Computed values

crystal	case	method	remark	result
low-density a-InGaZnO₄ model with ρ = 4.75 g·cm⁻³	Ga atom (bonded to 4 O; 3.28 Å from the defect) at an O vacancy (charge +2; the missing O was bonded to 2 In and 1 Ga; nearest metals In at 2.1 Å, In at 2.3 Å, Ga at 2.7 Å, Ga at 3.3 Å and Ga at 3.9 Å)	r2SCAN meta-GGA	not checked against measurements; a learned potential made the glass; without the cell's charged background, about 0.2 eV higher per unit of positive charge; with the core hole its sign may differ	Ga 1s BE shift (initial state only) vs. mean Ga BE of the defect-free film -0.06 eV; initial-state Ga 1s core-level shift (CLS) from the same atom's binding energy in the pristine structure 0.07 eV
second transition state in the aqueous cleavage of the Si-O bond of Si(OH)2-O in the ring Si(OH)2O(SiH2O)2 (a cluster model of strained SiO2) by HF2⁻	3 further explicit waters, etchant at 1 mol/L, associative path; at this point: Si-O breaks and H transfer	ωB97M-V/SMD//B3LYP-D4	-	Wiberg bond index of the Si–O bond to the leaving group 0.39; IAO charge on the central Si atom 1.92 e; intrinsic atomic orbital (IAO) charge of the departing oxygen -0.92 e
gas-phase dissociative electron attachment e⁻ + C2F5CH=CH2 → C2F5 + C2H3⁻	parent molecule: 3,3,4,4,4-pentafluoro-1-butene	ωB97M-V//ωB97X-D3(BJ)	not checked against measurements	thermochemical threshold at 0 K 3.87 eV
clean Mo(110) surface versus an a-SiO₂ surface with 4.1 OH groups per nm²	initial uptake of TaCl5 with no inhibitor, precursor pressure at the surface 10 Pa	transition-state theory on optB88-vdW//r2SCAN+rVV10 (no better than guessing on published processes)	r2SCAN+rVV10 missed its lab check on sticking probabilities; first steps on ideal surfaces, not a film's selectivity; one patch of a glass that a learned potential made; the slab has a lower form; this approach missed its lab check on selectivity; uptake on Mo(110) may be too high	log10(R_Mo(110)/R_SiO₂) for uptake at 250 °C 0.0; log10(R_Mo(110)/R_SiO₂) for uptake at 400 °C 0.1; log10(R_Mo(110)/R_SiO₂) for uptake at 550 °C 0.2
dissociation of adsorbed SiH₃N(CH₃)₂ into adsorbed SiH₂N(CH₃)₂ and H on Ni/Si-terminated NiSi(111) at a preadsorbed Si coverage of 2.6 nm⁻²	A = 1.16 nm²	harmonic transition-state theory on RPBE//rev-vdW-DF2	the saddle is mainly another motion than the bond's breaking; may be too fast, as any rise to the separated fragments isn't counted; the reactant is unbound in this method, so this means little	log10 of the rate constant of the forward reaction in s⁻¹ at 200 °C 7.1; log10 of the rate constant of the forward reaction in s⁻¹ at 300 °C 8.0; log10 of the rate constant of the forward reaction in s⁻¹ at 400 °C 8.7
c-In₂O₃	Ru substitutional on In, site 8a, first coordination shell 6 × O, average site–O distance 2.18 Å	DD-RSH-CAM	-	zero-phonon line energy E_ZPL for capture of a hole by the defect with charge +1 1.99 eV; reorganization energy for hole capture by the q = +1 defect 0.82 eV; mean energy of the phonons coupled to hole capture by a centre of charge +1 67 meV; Huang–Rhys factor (lower bound) for hole capture in the +1 charge state 12.2; classical barrier ΔE_b for non-radiative hole capture in the +1 charge state 0.42 eV; vertical emission energy for radiative hole capture by the +1 state 1.17 eV
Ga-doped polar orthorhombic ZrO₂ (Pca2₁) with Ga on 6.25% of cation sites and charge-compensating vacancies on 1.56% of O sites	one Zr₃₀Ga₂O₆₃ quasi-random supercell as a single-domain (111) film, equibiaxial strain of +3%, Voigt axes set with 1 on the long axis and 3 on the polarization vector counted from the fluorite structure	r2SCAN+rVV10	not checked against measurements; the polar phase is strongly distorted	second-order elastic constant C44 66 GPa; second-order elastic constant C55 17 GPa; second-order elastic constant C66 74 GPa
clean (111) facet of Cu	reaction [C4H10O3P]* + MoCl5 → Cl* + [C4H10O3P]MoCl4* at a full inhibitor layer of butylphosphonic acid (bound by BuPO3H2 → PC4H10O3* + ½ H2; 5.4 per nm²), less one molecule per cell,, 1.48 nm² supercell, gas pressure 10 Pa	transition-state theory on r2SCAN+rVV10	not checked against measurements; each molecule is taken to wait as the bound ion; from a constrained structure, not a true saddle; the adsorbed precursor is ionized, so this holds only at about one per cell; the product can fall back, so it assumes a further step that takes 1 s; the reference layer relaxed to a lower form; the top may be a constrained point on the way into the layer; with estimated vibrations	common logarithm of the net per-site reaction rate in s⁻¹ at 250 °C, competition from other reactions ignored -6.6; common logarithm of the net per-site reaction rate in s⁻¹ at 400 °C, competition from other reactions ignored -8.0; common logarithm of the net per-site reaction rate in s⁻¹ at 550 °C, competition from other reactions ignored -9.0